## Si3Ge2Sn (P3m1), +0.75% uniaxial strain along [1-100]
HSE06 results
calculated energy gap: 0.17 eV

## Ni4OF6 (P63mc)
PBE+U results
lattice constant a: 7.123 angstrom
unit-cell parameter c: 5.354 angstrom

## MoRu (P-6m2), at 5 GPa
rev-vdW-DF2 results
density of states within about 0.2 eV of the Fermi energy: 0.909 states/eV per atom
average v<sub>F</sub>: 5.133 10⁵ m/s

## NaCl-type NdS, -1.2% uniaxial strain along [001]
HSE06 results
largest atomic spin magnetic moment: 3.037 μ_B

## Mo9PtNiCu (P4mm), +2.4% biaxial strain in the (001) plane
r²SCAN results
volume: 14.9 Å³ per atom

## Co<sub>3</sub>RuSi<sub>4</sub> (R3, no. 146), +1.5% biaxial strain in the (0001) plane
PBEsol results
density of states within about 0.2 eV of the Fermi energy: 0.721 states/eV per atom
spin polarization near E<sub>F</sub>: -20.04 %
largest atomic spin magnetic moment: 0.128 μ_B

## D022 NbPd3 (I4/mmm)
PBE results
density of states within about 0.2 eV of the Fermi energy: 0.483 states/eV per atom
average v<sub>F</sub>: 4.493 10⁵ m/s

## GaBNAs (P-6m2)
PET-OMAD-S+D3(BJ) (machine-learned potential) results
remark: without LO-TO splitting
highest optical phonon frequency at Γ: 914 cm⁻¹

## Al<sub>2</sub>GaInSe<sub>6</sub> (Pm, no. 6)
r²SCAN results
calculated energy gap: 1.27 eV

## Mo<sub>2</sub>SeTe<sub>3</sub> (P3m1, no. 156), +1.5% biaxial strain in the (0001) plane, other dimensions held
PBE results
hole effective mass m<sub>h</sub>* harmonically averaged over directions: 1.204 mₑ

## Al<sub>7</sub>GaP<sub>8</sub> (Pm, no. 6), +2% uniaxial strain along [010], other dimensions held
r²SCAN results
remark: without LO-TO splitting
highest optical phonon frequency at Γ: 428 cm⁻¹

## A15 Nb3Al (Pm-3n), -1% biaxial strain in the (001) plane
CHGNet 0.3.0 (machine-learned potential) results
strain energy: 3.198 meV per atom
mean biaxial stress (tension positive): -2.950 GPa

## GaAlNBi (Pmm2, no. 25)
LDA results
density of states within about 0.2 eV of the Fermi energy: 0.345 states/eV per atom
average v<sub>F</sub>: 7.350 10⁵ m/s

## TlI, isolated sheet, +0.5% biaxial strain in its plane
HSE06@PBE results
VBM depth below vacuum: 5.83 eV

## AuGaS2 (C2/m)
PET-MAD-S 1.6 (machine-learned potential) results
volume: 18.2 Å³ per atom

## CsGeI2Br (Pmmm), at 0.5 GPa
PBE results
lattice constant a: 4.423 angstrom
b-axis lattice constant: 5.495 angstrom
unit-cell parameter c: 8.123 angstrom
calculated density: 4.536 g/cc
mean NN distance: 3.126 angstrom
distance from iodine to the closest atom in its first coordination shell: 3.050 angstrom

## In<sub>4</sub>BaSi<sub>3</sub> (P4/mmm, no. 123), +0.8% uniaxial strain along [100]
PBE results
volume: 26.4 Å³ per atom

## TaTeSe, isolated sheet, on the lattice of MoTeSe
r²SCAN+rVV10 results
electron work function: 4.99 eV

## VGe<sub>2</sub>Sb (R3m, no. 160)
PBEsol results
volume: 19.1 Å³ per atom

## BeTeO<sub>4</sub> (I-4, no. 82), +1.8% shear strain between [100] and [001]
PBEsol results
remark: without LO-TO splitting
highest optical phonon frequency at Γ: 810 cm⁻¹

## Al<sub>2</sub>NP (R3m, no. 160), +2% uniaxial strain along [1-100], other dimensions held
PBEsol results
remark: without LO-TO splitting
highest optical phonon frequency at Γ: 633 cm⁻¹

## Ge2Sc2Te5 (Cm)
PBE results
volume: 29.5 Å³ per atom

## AlCoNb (Amm2, no. 38), -0.5% uniaxial strain along [010]
PBE results
density of states within about 0.4 eV of the Fermi energy: 0.941 states/eV per atom

## HgI (Pm-3m)
r²SCAN+D3(BJ) results
calculated density: 8.971 g/cc
mean NN distance: 3.402 angstrom
lattice constant a: 3.928 angstrom
shortest Hg–X distance (X any atom): 3.402 angstrom
expt.: HgI (tetragonal, I4/mmm): density 7.7 g/cm³ (298 K)